Calculated properties

## inward transport of phosphorus atoms at the (10-10)-oriented ruthenium surface, P coverage 1.4 nm⁻², inward, lowest-energy surface site → lowest-energy site at 2.15–4.3 Å depth
BEEF-vdW on rescaled rev-vdW-DF2 geometries results
remark: not checked against measurements; the saddle leads to a state with a displaced host atom
overall classical barrier height (ZPE excluded): 5.12 eV

## outward diffusion of H at the Mo/Si-terminated tetragonal MoSi2(110) surface, the most weakly bound atom of an adsorbed layer of 9.3 H atoms/nm² (5 per cell), with the others left on the surface, from its most stable site 2.15 to 4.3 Å deep to that up to 2.15 Å deep
rev-vdW-DF2 results
remark: not checked against measurements
overall classical barrier height (ZPE excluded): 0.43 eV
ZPE-corrected barrier minus uncorrected barrier: 0 eV
attempt frequency at 300 °C: 9.9e+12 s⁻¹

## oxygen in-diffusion at the stepped Rh(211) surface, O coverage 9.9 nm⁻² (7 per cell), least strongly bound atom, lowest-energy adsorption site → lowest-energy subsurface site (depth ≤ 2.15 Å), others stay on the surface
rev-vdW-DF2 results
remark: not checked against measurements; the saddle leads to a state with another adatom moved
overall classical barrier height (ZPE excluded): 1.35 eV

## fluorinated α-Al<sub>2</sub>O<sub>3</sub> (0001) surface with an F coverage of 10.2 nm⁻², ligand transfer F* + Hhfac → hfac* + HF, which hands hfac to a top Al atom (originally bonded to 2 O and 2 F), surface unit cell of 1.37 nm²
RPBE//r2SCAN+rVV10 results
remark: r2SCAN+rVV10 missed its lab check on barriers; a more strongly bound state lies off this path; the starting site has a lower form
overall energy barrier, desorption included (largest energy rise from any state to any later state): 1.12 eV